[r²SCAN+rVV10] GeS3 (space group C2): density ρ = 2.89 g cm⁻³, formation energy with respect to competing phases = 20 meV per atom, cohesive energy of the solid = 3.60 eV per atom [experimental value: GeS3 (amorphous): density 2.5 g/cm³]